1. SiH₂I₂ adsorbed on the (110) facet of Mo₅Si₃ with Si as the terminating layer: optB88-vdW//rev-vdW-DF2 (remark: the same calculation in rev-vdW-DF2 missed its lab check; some starts fell apart, so it may be short-lived) E_ad (negative = bound) -1.99 eV, formation energy (gas-phase references: HI, SiH₄, H₂) -3.35 eV
2. cyclo[CH2CH2CH2CH2CH2] adsorbed on Al-terminated Ni2Al3(10-11): rev-vdW-DF2 (remark: this method missed its lab check) E_ad (negative = bound) -0.42 eV, ΔE_f [CH₄(g)/H₂(g) reference] 3.04 eV
3. CO on p(2×2)-O/Pt(111), 0.25 ML O in fcc hollows, coverage 0.94 per nm², intact: RPBE (remark: not checked against measurements; at best metastable, as a reacted form is lower in r2SCAN+rVV10; a bond of the surface opens) energy of adsorption, negative when adsorption is favorable -1.36 eV
4. acetic acid adsorbed on bare Si(111), with adatoms and rest atoms (2×2), coverage 0.65 per nm², intact: RPBE-D3//r2SCAN+rVV10 (remark: the same calculation in r2SCAN+rVV10 missed its lab check; at best metastable, as a reacted form is lower in r2SCAN+rVV10; a bond of the surface opens) energy of adsorption, negative when adsorption is favorable -0.62 eV
5. TiF4 adsorbed on Al-terminated Al3Ti(110) precovered with 17.1 H per nm², 1.4 nm² cell: optB88-vdW//rev-vdW-DF2 (remark: the same calculation in rev-vdW-DF2 missed its lab check on clean surfaces; the search may have missed a lower arrangement of the layer) E_ad (negative = bound) -1.16 eV
6. H2 adsorbed on Al/Ru-terminated RuAl(110): rev-vdW-DF2 (remark: this method missed its lab check) E_ad (negative = bound) -0.78 eV
7. H₂* on CH₂CHCH₂-precovered Ru(0001), 2.9 CH₂CHCH₂ nm⁻², 1.02 nm² cell: rev-vdW-DF2 (remark: this method missed its lab check on clean surfaces) E_ad (negative = bound) -0.43 eV
8. ZrCl4 adsorbed on fluorinated α-Al2O3(1-102), with 8.2 terminal F and 8.2 bridging F per nm², coverage 0.82 per nm², intact: r2SCAN+rVV10 (remark: not checked against measurements; partly dissociated, with a bond stretched by over 18%; the surface is metastable, as it has a lower form; a bond of the surface opens) energy of adsorption, negative when adsorption is favorable -1.92 eV
9. Ta(NtBu)(NEt2)3 adsorbed on a free monolayer of WS2, coverage 0.72 per nm², intact: RPBE-D3//r2SCAN+rVV10 (remark: not checked against measurements) energy of adsorption, negative when adsorption is favorable -1.18 eV
10. Mo(CH2CHCH2)Cp(CO)2 adsorbed on Mo(321) precovered with 6.6 CO per nm², 1.67 nm² cell: r2SCAN+rVV10//rev-vdW-DF2 (remark: the same calculation in rev-vdW-DF2 missed its lab check on clean surfaces; an adsorbate's ring lies on the surface, and has nearly left its metal) E_ad (negative = bound) -3.79 eV
11. adsorbed SiCl₄ on the Si-terminated (110) surface of Mo₃Si at a preadsorbed Si coverage of 8.9 atoms nm⁻², 1.35 nm² cell: RPBE//rev-vdW-DF2 (remark: the same calculation in rev-vdW-DF2 missed its lab check on clean surfaces) E_ad (negative = bound) 0.25 eV, coverage-induced change in adsorption energy from the clean surface (positive if weaker) -0.05 eV
12. SiCl4 adsorbed on Si-terminated TaSi2(10-12) precovered with 15.7 F per nm², 1.53 nm² cell: r2SCAN+rVV10//rev-vdW-DF2 (remark: the same calculation in rev-vdW-DF2 missed its lab check on clean surfaces; the surface itself rearranges; the layer rearranges into a lower form than its reference; the layer has a lower arrangement that the search missed; the search may have missed a lower arrangement of the layer; may include a further rebuilding of the surface) E_ad (negative = bound) -0.33 eV, coverage-induced change in adsorption energy from the clean surface (positive if weaker) 0.09 eV
13. Ti(CH3)2Cp2 adsorbed on Si/Ti-terminated C54-TiSi2(131) (axes a < b < c): RPBE//rev-vdW-DF2 (remark: the same calculation in rev-vdW-DF2 missed its lab check) E_ad (negative = bound) -0.45 eV, formation energy referenced to solid Ti and gas-phase CH₄ and H₂ 12.88 eV
14. acetylacetone (enol) adsorbed on fluorinated hexagonal La2O3(0001), with 15.0 F per nm², coverage 0.83 per nm², intact: r2SCAN+rVV10 in VASP (remark: not checked against measurements; one of several forms of this termination; the surface is metastable, as it has a lower form) energy of adsorption, negative when adsorption is favorable -1.25 eV
15. atomic F adsorbed on Si-terminated tetragonal MoSi₂(112) precovered with 16.9 F per nm², 1.24 nm² cell: r2SCAN+rVV10//rev-vdW-DF2 (remark: the same calculation in rev-vdW-DF2 missed its lab check on clean surfaces; the surface itself rearranges; the layer has a lower arrangement that the search missed; may include a further rebuilding of the surface) E_ad (negative = bound) -4.52 eV, coverage-induced change in adsorption energy from the clean surface (positive if weaker) 1.03 eV
16. SiH₂Cl₂ adsorbed on bare rutile-phase GeO₂(110), coverage 0.93 per nm², intact: RPBE-D3//r2SCAN+rVV10 (remark: not checked against measurements; depends on the slab's thickness; at best metastable, as a reacted form is lower in r2SCAN+rVV10) energy of adsorption, negative when adsorption is favorable -0.57 eV
17. CO(ads) on HfN(100) with Hf/N termination: optB88-vdW//rev-vdW-DF2 (remark: the same calculation in rev-vdW-DF2 missed its lab check) E_ad (negative = bound) -1.21 eV, formation energy (gas-phase references: CH₄, H₂O, H₂) 1.42 eV
18. benzene adsorbed on bare monoclinic HfO2(-111), coverage 0.76 per nm², intact: r2SCAN+rVV10 energy of adsorption, negative when adsorption is favorable -0.93 eV
19. SiHCl3 adsorbed on Si-terminated CoSi2(111) precovered with 3.4 (EtCp) per nm², 1.49 nm² cell: RPBE//rev-vdW-DF2 (remark: the same calculation in rev-vdW-DF2 missed its lab check on clean surfaces; the layer has a lower arrangement that the search missed) E_ad (negative = bound) 0.27 eV
20. Ni(PF3)4 adsorbed on Ni/Si-terminated NiSi(111) precovered with 3.9 CH3 per nm², 1.54 nm² cell: optB88-vdW//rev-vdW-DF2 (remark: the same calculation in rev-vdW-DF2 missed its lab check on clean surfaces) E_ad (negative = bound) -0.73 eV, coverage-induced change in adsorption energy from the clean surface (positive if weaker) 0.01 eV
21. CH₃ adsorbed on (110)-oriented, Al/Ni-terminated NiAl after prior adsorption of 3.2 Al(CH₃) per nm², 0.94 nm² cell: rev-vdW-DF2 (remark: this method missed its lab check on clean surfaces) E_ad (negative = bound) -1.69 eV, coverage-induced change in adsorption energy from the clean surface (positive if weaker) -0.01 eV
22. acetic acid adsorbed on α-quartz SiO2(0001) with 9.7 F per nm², coverage 0.70 per nm², intact: ωB97M-V//r2SCAN+rVV10 (remark: not checked against measurements) energy of adsorption, negative when adsorption is favorable -0.44 eV
23. NF₃ on clean Pd(111), coverage 0.95 per nm², intact: rev-vdW-DF2 (remark: the same calculation in r2SCAN+rVV10 missed its lab check; at best metastable, as a reacted form is lower in r2SCAN+rVV10) energy of adsorption, negative when adsorption is favorable -0.25 eV
24. Cl₂ on the bare AlN(101̄0) surface, coverage 1.08 per nm², intact: RPBE-D3//r2SCAN+rVV10 (remark: not checked against measurements; at best metastable, as a reacted form is lower in r2SCAN+rVV10) energy of adsorption, negative when adsorption is favorable -1.17 eV
25. HCl on Co/Si-terminated CoSi(100) with 15.4 preadsorbed H atoms/nm², 1.17 nm² cell: rev-vdW-DF2 (remark: this method missed its lab check on clean surfaces) E_ad (negative = bound) -0.30 eV
26. WCl₅ on bare beta-Ga₂O₃(010), coverage 0.73 per nm², intact: HSE06-D3//r2SCAN+rVV10 (remark: not checked against measurements; the surface is metastable, as it has a lower form; at best metastable, as a reacted form is lower in r2SCAN+rVV10; a bond of the surface opens) energy of adsorption, negative when adsorption is favorable -4.02 eV
27. atomic Cl adsorbed on Al/Rh-terminated RhAl(110) precovered with 6.9 Al(CH3) per nm², 1.01 nm² cell: r2SCAN+rVV10//rev-vdW-DF2 (remark: the same calculation in rev-vdW-DF2 missed its lab check on clean surfaces; the layer rearranges into a higher form than its reference, and a lower one may exist) E_ad (negative = bound) -2.65 eV, coverage-induced change in adsorption energy from the clean surface (positive if weaker) 1.04 eV
28. additional I atom adsorbed on the Si-terminated (101̄2) surface of NbSi₂ carrying 5.2 preadsorbed I per nm², 1.53 nm² cell: optB88-vdW//rev-vdW-DF2 (remark: the same calculation in rev-vdW-DF2 missed its lab check on clean surfaces) E_ad (negative = bound) -2.58 eV, coverage-induced change in adsorption energy from the clean surface (positive if weaker) 0.19 eV
29. SF₆ on the bare GaAs(110) surface, coverage 0.74 per nm², intact: RPBE-D3//r2SCAN+rVV10 (remark: the same calculation in r2SCAN+rVV10 missed its lab check; at best metastable, as a reacted form is lower in r2SCAN+rVV10) energy of adsorption, negative when adsorption is favorable -0.19 eV
30. WBr₅ adsorbate on a tetragonal WSi₂(112) slab with Si termination and a pre-existing Cl adlayer of 6.4 atoms nm⁻², 1.24 nm² cell: rev-vdW-DF2 (remark: this method missed its lab check on clean surfaces; the surface itself rearranges; the layer rearranges into a higher form than its reference, and a lower one may exist; the layer has a lower arrangement that the search missed; may include a further rebuilding of the surface) E_ad (negative = bound) -0.69 eV
31. C₂H₄ on the bare GaN(101̄0) surface, coverage 1.01 per nm², intact: HSE06-D3//r2SCAN+rVV10 (remark: not checked against measurements) energy of adsorption, negative when adsorption is favorable -1.91 eV
32. EtOH adsorbed on bare Ge(111), with adatoms and rest atoms (2×2), coverage 0.60 per nm², intact: HSE06-D3//r2SCAN+rVV10 (remark: the same calculation in r2SCAN+rVV10 missed its lab check) energy of adsorption, negative when adsorption is favorable -0.48 eV